Simulation summary

monoclinic ZrO2 (space group P21/c), Sc on Zr's site, charge +1, spin 1, about C1 symmetry, nucleus: Zr with 7 O at 2.06 to 2.25 Å, 2.19 Å from the atom with the most spin
functional: r2SCAN on HSE06 geometries
remark: a lower, rearranged state exists; the isotropic part is numerically unsure by about 3 MHz; the isotropic part lacks core polarization; in a test radical the isotropic part was over 25% off the all-electron value
isotropic component of the ⁹¹Zr hyperfine tensor: 4.98 MHz